crystal  symmetry  case  theory  remark  result  experimental value
SrAg4AsSb  R3m  neutral As vacancy, 28-atom cell  DFT-PBEsol  -  avg. 1NN radial relaxation around the defect (+ outward, − inward) -0.431 Å; maximum host-atom displacement Δr_max 2.008 Å  -
Pb3ZnO4  P4mm  In-on-Pb substitution (site 3 of 3), In doping level: 8.33%  DFT-r2SCAN  -  net μ_spin per cell 1.001 μB; largest atomic spin magnetic moment 0.289 μB  -
ordered In0.5Ga0.5P0.75As0.25  R3m  -  DFT-PBEsol  -  calculated ε(lowest unoccupied) − ε(highest occupied) 0.099 eV  -
thiospinel magnesium thiochromite  -  Pd-on-Cr substitution, Pd doping level: 12.5%  LAK  -  net μ_spin per cell 19.98 μB; largest atomic spin magnetic moment 3.057 μB  -
cubic silicon nitride  -  Fe-on-Si substitution (6-fold site), Fe doping level: 4.17%  DFT-PBEsol  -  calculated largest gap near EF 1.387 eV; calculated ε(lowest unoccupied) − ε(highest occupied) 0.444 eV  undoped Si3N4 (γ, spinel, Fd-3m): band gap = 5.05 eV (direct)
ordered K0.75Li0.25Ge  Pnma  Na-on-K substitution (16-fold site), 1-in-12 replacement  DFT-PBE  doubtful: it includes the strain energy of another functional's geometry  substitutional energy 0.49 eV  -
SnMgCTe  -  (11-20)-oriented slab, ~8 Å thick, indexed on the ordered crystal's axes, outermost Te replaced by Se  DFT-PBE  doubtful: the gap is so narrow that the bands may be crossed or inverted  calculated minimum direct band gap 0.191 eV  -
BiAgBa  P63/mmc  neutral vacant Ba site, 24-atom supercell, elemental reference states  PET-OMat-S (machine-learned potential)  -  formation enthalpy 3.09 eV  -